Calculated properties

hybrid DFT (HSE06) gives LiIrSn2O6 [No. 146] a computed smallest direct gap of 1.878 eV, a shear modulus (Hill average) of 77.97 GPa, a Young's modulus (Hill average) of 200.2 GPa, an elastic constant C11 of 268.7 GPa, an elastic constant C12 of 110.8 GPa and an elastic constant C13 of 107.6 GPa. hybrid DFT (HSE06) predicts that As6WO12 [R-3] has a volume of 16.8 Å³ per atom. DFT (PBEsol) gives MnFeCo3Ni3 [No. 12] a volume of 10.6 Å³ per atom. DFT (LDA) predicts that Ir3Co4 [R3m] (+2% uniaxial strain along [1-100]) has a density of states within about 0.2 eV of the Fermi level of 1.284 states/eV per atom, a spin polarisation near the Fermi level of -24.39 % and a largest spin moment on one atom of 1.644 μB.